First-principles data

When HfSSe (P3m1) is calculated with optB88-vdW, the volume is 23.6 Å³/atom.
We ran PET-OMat-S (machine-learned potential) on PtSi (F-43m) and found that its shear modulus (Hill average) is 2.85 GPa, its Young's modulus (Hill average) is 8.50 GPa and its energy relative to the Pnma structure is 248.7 meV/atom.
We ran PBEsol on NaLiMo₂O₄ (C2/m) (+1.6% biaxial strain parallel to (100), zero out-of-plane strain) and found that its computed band gap is 0.00 eV.
We ran PBE on Cd8SSe4Te3 (P3m1) (+0.5% biaxial strain in the (0001) plane) and found that its strain normal to the (0001) plane is -0.417 %.
We ran r²SCAN on AuGa (Pnma) and found that its density of states within about 0.2 eV of the Fermi level is 0.220 states/eV per atom.
We ran PBEsol on Y2InAl2N5 (R3m) (on the lattice of Sc2InAl2N5) and found that its mean electron effective mass is 0.33 m_e.
When spinel CuCr₂S₄ (at a pressure of 1.5 GPa) is calculated with HSEsol, the net magnetic moment is 0.76 μB/atom. Measurements on CuCr2S4 (spinel, Fd-3m) at ambient pressure find a saturation moment per atom of 0.71 μB.
We ran rVV10 on Mo4SSe7 (Pm) (+1% uniaxial strain along [100]) (remark: doubtful) and found that its mean electron effective mass is 0.69 m_e.
When zinc-blende GaN (F-43m) (uniaxial strain ∥ [001]: +2.4%) is calculated with revPBE+D3, the lowest optical phonon at the zone centre (negative if imaginary) is 565.5 cm⁻¹.
We ran PET-OMat-S (machine-learned potential) on L12 Ni₃Pt and found that its bulk modulus is 207 GPa.
When Sn₂Ge₂SSe₃ (Pm) is calculated with GW (G₀W₀@PBE), the computed smallest direct gap is 1.189 eV.
When In₃Al₂BN₆ (P3m1) is calculated with PET-OMAD-S (machine-learned potential) (remark: without LO-TO splitting), the highest zone-center phonon frequency is 1149 cm-1.
We ran SevenNet-l3i5 (machine-learned potential) on InGa₂N₃ (P6₃mc) and found that its volume is 13.2 Å³/atom.
When tetragonal LaVO₄ (I4₁/amd) (+2% (100) biaxial strain) is calculated with LDA, the energy relative to the unstrained cell is 10.89 meV/atom and the mean in-plane stress, positive in tension is 5.697 GPa.
When MnFeNi2P2 (Pmn21) (+2% uniaxial strain along [100], other dimensions held) is calculated with PBE, the computed band gap is 0.00 eV.
We ran PBE on KCuTiN₂ (P-4m2) (remark: doubtful: it includes the strain energy of another functional's geometry) and found that its formation energy is -0.59 eV/atom.
We ran rSCAN on InP and found that its formation energy is -0.38 eV/atom. As measured, InP (F-43m) has a formation enthalpy of -88.7 kJ/mol (298 K).
When Ta₂VC₃ (C2/m) (C2/m ordering) is calculated with PBEsol, the density of states within about 0.4 eV of the Fermi level is 0.414 states/eV per atom and the energy relative to the Immm order is -3.410 meV/atom.
We ran PBEsol on Ba₃SrSi₈ (R32) (+0.8% (11-20) biaxial strain) and found that its volume is 24.4 Å³/atom.
We ran PET-OMAD-S (machine-learned potential) on WTiO₄ (Pmn2₁) and found that its volume is 10.7 Å³/atom.
When B1 InN is calculated with PBE, the bulk modulus is 159 GPa. Measurements on InN (Fm-3m) find a bulk modulus of 163 GPa (rock-salt, high-pressure phase, zero-pressure value, energy-dispersive XRD).
We ran rev-vdW-DF2 on BN (Fmm2) and found that its energy relative to the R3m structure is 2.42 meV/atom.
We ran PBEsol on CuPt-ordered GaAlAs2 (R3m) and found that its shear modulus (Hill average) is 37.98 GPa, its Young's modulus (Hill average) is 95.37 GPa, its elastic constant C11 is 120.0 GPa, its elastic constant C12 is 39.50 GPa and its elastic constant C13 is 30.84 GPa.
When K7MnAs4 (Pmn21) is calculated with PBE, the net magnetic moment is 0.17 μB/atom.